Computed values

GGA-PBE run on SbSe₅Ta in I4mm finished: ρ = 3.523 g/cc, mean NN distance = 2.510 Å, lattice parameter along the a axis = 6.609 Å, cell length c = 15.05 Å, average nearest-neighbor distance at the 2-coordinate Se site = 2.662 Å
GGA-PBE run on α-Ti finished: ρ = 4.573 g/cc, mean NN distance = 2.878 Å, lattice parameter along the a axis = 2.938 Å, cell length c = 4.650 Å, average nearest-neighbor distance at the 12-coordinate Ti site = 2.908 Å [experiment: density = 4.51 g/cm³ (α, hexagonal close-packed, 298 K), a = 2.951, c = 4.685 Å (hexagonal)]
GGA-PBEsol run on PbSi5 in P3m1 finished: ρ = 4.240 g/cc, mean NN distance = 2.393 Å, lattice parameter along the a axis = 3.986 Å, cell length c = 9.894 Å, average nearest-neighbor distance at the 4-coordinate Pb site = 2.587 Å
GGA-PBE run on ordered Mg₀.₂Hg₀.₈O in R3m finished: ρ = 8.828 g/cc, mean NN distance = 2.158 Å, lattice parameter along the a axis = 3.562 Å, cell length c = 46.56 Å, average nearest-neighbor distance at the 4-coordinate Hg site = 2.284 Å
GGA-PBEsol run on InAl2N3 in P63mc finished: ρ = 4.839 g/cc, mean NN distance = 1.924 Å, lattice parameter along the a axis = 3.240 Å, cell length c = 15.91 Å, average nearest-neighbor distance at the 4-coordinate In site = 2.102 Å
GGA-PBEsol run on CNTaV in R3m finished: ρ = 10.89 g/cc, mean NN distance = 2.100 Å, lattice parameter along the a axis = 3.037 Å, cell length c = 14.77 Å, average nearest-neighbor distance at the 6-coordinate V site = 2.118 Å
GGA-PBEsol run on Si₂VZr in P2₁/m finished: ρ = 5.429 g/cc, mean NN distance = 2.495 Å, lattice parameter along the a axis = 5.056 Å, unit-cell parameter b = 3.683 Å, cell length c = 6.524 Å, conventional unit-cell parameter β = 93.06 °
rVV10 run on MoNbS₄ in P6̄m2 finished: ρ = 4.614 g/cc, mean NN distance = 2.470 Å, lattice parameter along the a axis = 3.302 Å, cell length c = 12.09 Å, average nearest-neighbor distance at the 3-coordinate S site = 2.470 Å
GGA-PBEsol run on FeMnPt₂ in P4/mmm (remark: not the ground state) finished: ρ = 15.26 g/cc, mean NN distance = 2.662 Å, lattice parameter along the a axis = 3.850 Å, cell length c = 3.677 Å, average nearest-neighbor distance at the 12-coordinate Pt site = 2.682 Å
GGA-PBE run on IrPtRu₂Si₄ in Pm finished: ρ = 10.35 g/cc, mean NN distance = 2.435 Å, lattice parameter along the a axis = 5.680 Å, unit-cell parameter b = 3.077 Å, cell length c = 6.438 Å, conventional unit-cell parameter β = 90.07 °
GGA-PBEsol run on NiZr in P6̄m2, at 7.5 GPa finished: ρ = 7.541 g/cc, mean NN distance = 2.566 Å, minimum nearest-neighbour distance for Ni = 2.566 Å
GGA-PBE run on GeSSeZn in Pmm2 finished: ρ = 4.872 g/cc, mean NN distance = 2.481 Å, lattice parameter along the a axis = 3.910 Å, unit-cell parameter b = 5.200 Å, cell length c = 4.175 Å, average nearest-neighbor distance at the 6-coordinate Ge site = 2.783 Å
r²SCAN run on O₉Pb₃SnTi₂ in Cmmm finished: ρ = 8.563 g/cc, mean NN distance = 2.096 Å, lattice parameter along the a axis = 5.636 Å, unit-cell parameter b = 16.89 Å, cell length c = 3.992 Å, average nearest-neighbor distance at the 6-coordinate Sn site = 2.036 Å
GGA-PBE run on L10 CoPt, spins alternating (110) planes finished: ρ = 15.78 g/cc, mean NN distance = 2.649 Å [experiment: CoPt (phase not stated): density = 15.74 g/cm³ (annealed, partially ordered)]
GGA-PBEsol run on BaCr₂O₆Sn in P4/mmm finished: ρ = 6.681 g/cc, mean NN distance = 2.062 Å, lattice parameter along the a axis = 3.874 Å, cell length c = 7.553 Å, average nearest-neighbor distance at the 6-coordinate Cr site = 1.921 Å
r²SCAN+rVV10 run on ordered Bi₂S₁.₅Te₁.₅ in C2/m finished: ρ = 6.947 g/cc, mean NN distance = 2.853 Å, lattice parameter along the a axis = 20.93 Å, unit-cell parameter b = 4.196 Å, cell length c = 7.174 Å, conventional unit-cell parameter β = 93.97 °
GGA-PBE run on Mn₂Ni₅ in Immm finished: ρ = 8.207 g/cc, mean NN distance = 2.501 Å, lattice parameter along the a axis = 2.635 Å, unit-cell parameter b = 3.405 Å, cell length c = 18.19 Å, average nearest-neighbor distance at the 12-coordinate Mn site = 2.569 Å
GGA-PBE run on K2AgCoF6 in Fm-3m, +1% biaxial strain in the (001) plane finished: ρ = 3.756 g/cc
GGA-PBEsol run on AgCl₆Cs₂In double perovskite in Fm3̄m, +1.5% biaxial strain in the (001) plane finished: ρ = 4.093 g/cc, mean NN distance = 2.770 Å, shortest Cs–X distance (X in the first shell) = 3.676 Å, distance from cesium to the furthest atom in its first coordination sphere = 3.726 Å, strain along the (001) plane normal = -1.334 %
GGA-PBEsol run on Al₁₂CrMoTi₂ in P4/mmm finished: ρ = 3.935 g/cc, mean NN distance = 2.677 Å, lattice parameter along the a axis = 3.786 Å, cell length c = 16.70 Å, average nearest-neighbor distance at the 12-coordinate Cr site = 2.728 Å
r²SCAN run on Ca3Ag8 in Im-3m finished: ρ = 6.698 g/cc, mean NN distance = 2.877 Å, lattice parameter along the a axis = 9.916 Å, d_avg (Ag site to first-shell neighbours) = 3.003 Å
LDA run on CdPbSe₂ in P3m1 finished: ρ = 6.245 g/cc, mean NN distance = 2.676 Å, lattice parameter along the a axis = 4.271 Å, cell length c = 8.036 Å, d_avg (Se site to first-shell neighbours) = 2.712 Å
GGA-PBE run on HfS₈SnZr₂ in C2/m finished: ρ = 4.229 g/cc, mean NN distance = 2.571 Å, lattice parameter along the a axis = 12.77 Å, unit-cell parameter b = 7.419 Å, cell length c = 7.422 Å, conventional unit-cell parameter β = 124.7 °
GGA-PBE run on Ni₃PtSi₄ in Pm finished: ρ = 7.697 g/cc, mean NN distance = 2.321 Å, lattice parameter along the a axis = 5.254 Å, unit-cell parameter b = 3.451 Å, cell length c = 5.753 Å, conventional unit-cell parameter β = 90.23 °
GGA-PBEsol run on Br₃CaCs in P6₃/mmc finished: ρ = 3.771 g/cc, mean NN distance = 3.056 Å, lattice parameter along the a axis = 7.710 Å, cell length c = 7.060 Å, average nearest-neighbor distance at the 6-coordinate Ca site = 2.856 Å [experiment: Br3CaCs (Pm-3m): density = 3.72 g/cm³ (Eu2+-doped)]
r²SCAN run on AsNiSc in F4̄3m finished: ρ = 6.082 g/cc, mean NN distance = 2.511 Å, lattice parameter along the a axis = 5.799 Å, average nearest-neighbor distance at the 4-coordinate As site = 2.511 Å
GGA-PBEsol run on ZrTaC2 in R-3m finished: ρ = 10.45 g/cc, mean NN distance = 2.254 Å
r²SCAN run on MgZn2SSe2 in P3m1 finished: ρ = 4.197 g/cc, mean NN distance = 2.414 Å, lattice parameter along the a axis = 4.009 Å, cell length c = 9.811 Å, average nearest-neighbor distance at the 4-coordinate Mg site = 2.478 Å
GGA-PBEsol run on Cr₄LiO₈Sb in Imm2 finished: ρ = 5.089 g/cc, mean NN distance = 1.996 Å, lattice parameter along the a axis = 6.049 Å, unit-cell parameter b = 6.050 Å, cell length c = 8.286 Å, average nearest-neighbor distance at the 4-coordinate Sb site = 2.111 Å
GGA-PBE run on Ga2NP in P3m1, P3m1 order with 12% unlike pairs finished: ρ = 4.765 g/cc, mean NN distance = 2.112 Å, lattice parameter along the a axis = 3.567 Å, cell length c = 23.33 Å
GGA-PBEsol run on Cs2LiSbI6 in Fm-3m, +1.5% biaxial strain in the (001) plane finished: ρ = 4.597 g/cc, mean NN distance = 3.184 Å, shortest Li–X distance (X in the first shell) = 2.856 Å, distance from lithium to the furthest atom in its first coordination sphere = 2.983 Å, strain along the (001) plane normal = -1.004 %
rev-vdW-DF2 run on AsO₆Pb₂Ta in Pmm2 finished: ρ = 8.700 g/cc, mean NN distance = 2.015 Å, lattice parameter along the a axis = 4.056 Å, unit-cell parameter b = 8.259 Å, cell length c = 4.366 Å, average nearest-neighbor distance at the 5-coordinate As site = 2.081 Å